Simulation summary

We ran MACE-MPA-0 (machine-learned potential) on SnZrNb2O8 (I-42m) and found that its energy of formation is -2.54 eV per atom.